Simulation summary

When an NbOI2-type monolayer of NbOF2 (in a form with the cell's two metals shifted opposite ways, on the polar form's lattice) is calculated with GGA-PBEsol (remark: not checked against measurements), the energy relative to the polar phase is -2.89 meV per 8-atom cell.

When an NbOI2-type monolayer of NbOI2 (at -1% biaxial strain, in a form with no polar shift, on the polar form's lattice) is calculated with r²SCAN (remark: not checked against measurements), the energy relative to the polar phase is 9.98 meV per 8-atom cell.